[r2SCAN+rVV10//rev-vdW-DF2] Al(N(CH3)3) adsorbed on Al-terminated RuAl(100) (remark: the same calculation in rev-vdW-DF2 missed its lab check): ΔE_form (ref. Al(s), CH4(g), NH3(g), H2(g)) = 3.45 eV
[rev-vdW-DF2] amorphous SiO2 surface carrying 4.1 × 10¹⁴ OH/cm², band of the Si-O stretch of OH bonded to Si (mixed with the motion of the slab's own bonds; symmetric Si-O stretch of OH bonded to Si; the lower in wavenumber of 2 such; one mode per cell) at the reacting site after the step O-H* + SiMe3Cl → O-SiMe3* + HCl, simulation cell of 1.5 nm² (remark: such values missed their lab check in r2SCAN+rVV10; one small patch, and a learned potential made the glass; the product may have lower forms): ν̃_harm = 922 cm-1